DFT results

At the DFT (PBEsol) level, Zn3CdO8 (R-3) shows an average ε∞ of 4.344, a direction-averaged n(0) of 2.084 and a refractive index difference ne − no of -0.045.